La2InSn3Al4 [Amm2], on the lattice of La2InGa3Al4 | MACE-MPA-0 (machine-learned potential) (remark: without LO-TO splitting) | highest-frequency Γ mode without LO–TO splitting 394 cm-1
BiSn3Cd3As2Sb3 [Cm] | DFT-PBEsol | bulk modulus 42 GPa
In2MgGeN4 [I-42m], -1% isotropic strain within the (100) plane | DFT-HSE06 | calculated energy gap 2.0 eV
AlSc3N4 [Amm2] | HISS | maximum phonon frequency at Γ (simulation cell) 760.4 cm-1
Y3Sb2Te [P-3m1] | DFT-r2SCAN | elastic stiffness c33 97.03 GPa | elastic stiffness c44 53.05 GPa | ν (Hill average) 0.243 | longitudinal wave velocity of the polycrystalline aggregate 4.406 km s⁻¹ | transverse acoustic velocity v_T in polycrystalline form 2.567 km s⁻¹ | Debye temperature from elastic constants 273.4 K
VCdCu2S2Se2 [Fmm2] | DFT-PBEsol (remark: without LO-TO splitting) | highest-frequency Γ mode without LO–TO splitting 408 cm-1
GaIn3P3Sb [R3m], [1-100] axis strained uniaxially by +1.5% | PBE0 | V/N 27 Å³ per atom
Au2NbTaLa [I-4m2] | DFT-r2SCAN (remark: doubtful) | volumetric mass density 12.24 g/cm^3
Al2CuPt2 [P3m1] | DFT-r2SCAN | D(E) averaged from about 0.2 eV below to about 0.2 eV above E_F 0.442 states/eV per atom | directionally averaged bare plasma frequency 6.284 eV | basal-plane Drude plasma energy ħω_p 6.992 eV | Drude plasma frequency for light polarized along c 4.549 eV | mean ρ_0 × λ over crystal directions 9.842 10⁻¹⁶ Ω m² | in-plane ρ_0 × λ (⊥ c) 8.298 10⁻¹⁶ Ω m²
gallium monosulfide [R3m], -1.5% isotropic strain within the (0001) plane | r²SCAN+D4 | strain energy 4.885 meV/atom | half-trace of the in-plane stress tensor (compression negative) -2.482 GPa
CsSr2O6I [R-3] | r²SCAN+D4 | calculated energy gap 3.4 eV
Hf4Se4Te3S [P3m1] | DFT (LDA) | D(E) averaged from about 0.4 eV below to about 0.4 eV above E_F 0.183 states/eV per atom
L12 Pd3Ti | DFT-r2SCAN (remark: without LO-TO splitting) | highest-frequency Γ mode without LO–TO splitting 214 cm-1
TiHg [Pmma] | DFT-HSE06 | lowest optical-branch frequency at the BZ center (negative for an imaginary mode) 66.38 cm-1
GaFe5 [C2/m] | optB88-vdW | calculated energy gap 0.0 eV
CdZnCo4Zr2Hf2 [C2] | DFT-r2SCAN | volumetric mass density 9.877 g/cm^3 | mean nearest-neighbour (NN) spacing 2.450 Å | cell parameter a 6.670 Å | lattice parameter b 7.352 Å | c lattice constant 6.710 Å | lattice angle β of the conventional cell 103.1 °
I3F [Cmc21] | rVV10 | E_form -0.8 eV per atom
HgCdS2 [P3m1], (1,1) superlattice | DFT-HSE06 | calculated energy gap 1.0 eV
La2AsTe [P4/mmm] | DFT-r2SCAN | E_form -1.8 eV per atom
CuRuZrMg [P4mm] | TM (remark: doubtful) | D(E) averaged from about 0.2 eV below to about 0.2 eV above E_F 0.673 states/eV per atom | average band velocity magnitude at E_F 3.237 10⁵ m/s
HfZnMgO4 [Cm] | SevenNet-l3i5+D3(BJ) (machine-learned potential) | E_form -2.7 eV per atom
AuLaO2 [R-3m], +1.5% isotropic strain within the (0001) plane | DFT-HSE06 | V/N 20 Å³ per atom
GaCuZr6 [Pm-3] | DFT (LDA) | D(E) averaged from about 0.2 eV below to about 0.2 eV above E_F 0.908 states/eV per atom
LaZn2HgSi [I4mm] | DFT-PBEsol (remark: without LO-TO splitting) | highest-frequency Γ mode without LO–TO splitting 298 cm-1
ReK2RbO4 [I-4], under 10 GPa pressure | GW (G0W0 from r²SCAN) | calculated lowest direct bandgap 5.047 eV
GaAlBaTe4 [P-42m] | PET-OMAD-S (machine-learned potential) | transverse acoustic velocity v_T in polycrystalline form 1.629 km s⁻¹ | Debye temperature from elastic constants 166.7 K
InYSb2S8 [C2/m] | r²SCAN+D3(BJ) | V/N 24 Å³ per atom
BiHf2Zn2Sb [Imma] | BEEF-vdW | D(E) averaged from about 0.4 eV below to about 0.4 eV above E_F 0.415 states/eV per atom
In2KF7 [Cmmm] | ωB97X | calculated energy gap 11.2 eV
AuPd3Fe2 [P4/mmm] | DFT-r2SCAN | magnetization M 1.2 μB/atom
ZnCoPb2O2Se2 [P3m1] | DFT-r2SCAN (remark: not the ground state) | magnetization M 0.4 μB/atom
Ca2KCsSb2 [P4mm] | DFT-HSE06 | calculated energy gap 2.1 eV